Relaxed structures from a DFT study of the recoil ejection of S from the surface of initially bare Cu(111), then modified (added S: 9.1 per nm²)

They can include metastable forms, forms that only their symmetry keeps from distorting, and reference structures, such as a clean host or a free molecule. Many lattices were held, and may come from another functional. Learned potentials proposed many of the starting structures, and made any amorphous part.

A slab (60 Cu and 6 S atoms), relaxed in r2SCAN with the first 24 atoms held:
66
Lattice="8.7209 0 0 -4.3605 7.5525 0 0 0 25.5" pbc="T T F"
Cu 2.907 0 2
Cu 7.267 0 2
Cu 0.727 1.259 2
Cu 5.087 1.259 2
Cu -1.454 2.518 2
Cu 2.907 2.518 2
Cu 0.727 3.776 2
Cu 5.087 3.776 2
Cu -1.454 5.035 2
Cu 2.907 5.035 2
Cu -3.634 6.294 2
Cu 0.727 6.294 2
Cu 1.454 0 4.056
Cu 5.814 0 4.056
Cu -0.727 1.259 4.056
Cu 3.634 1.259 4.056
Cu 1.453 2.518 4.056
Cu 5.814 2.518 4.056
Cu -0.727 3.776 4.056
Cu 3.634 3.776 4.056
Cu -2.907 5.035 4.056
Cu 1.453 5.035 4.056
Cu -0.727 6.294 4.056
Cu 3.634 6.294 4.056
Cu 2.177 1.244 6.128
Cu 6.534 1.248 6.118
Cu -0.003 2.512 6.108
Cu 4.356 2.51 6.091
Cu 2.177 3.759 6.114
Cu 6.538 3.771 6.108
Cu -0.009 5.02 6.137
Cu 4.349 5.025 6.127
Cu -2.193 6.282 6.113
Cu 2.165 6.284 6.13
Cu -0.001 7.534 6.13
Cu 4.356 7.545 6.091
Cu 7.257 0.011 8.175
Cu 0.714 1.228 8.164
Cu 5.102 1.255 8.177
Cu -1.45 2.524 8.173
Cu 2.956 2.451 8.196
Cu 0.701 3.709 8.182
Cu 5.067 3.75 8.164
Cu -1.499 4.979 8.182
Cu 2.909 5.027 8.18
Cu 0.722 6.285 8.245
Cu 5.005 6.303 8.195
Cu -1.462 7.551 8.18
S 1.608 4.756 10.06
S -1.045 6.289 10.059
Cu -0.696 1.333 10.223
Cu 1.519 2.457 10.227
Cu 5.863 2.581 10.223
Cu 5.729 5.061 10.225
Cu 3.679 3.686 10.324
Cu -3.008 7.547 10.324
Cu 3.907 1.11 10.411
Cu 3.368 6.456 10.41
Cu -0.685 3.849 10.531
S 6.134 0.554 11.326
S 2.265 1.249 12.025
S 4.31 5.107 12.023
Cu 7.052 2.146 12.47
Cu 0.775 2.686 12.564
Cu -2.421 4.534 12.563
S -0.734 3.764 13.604
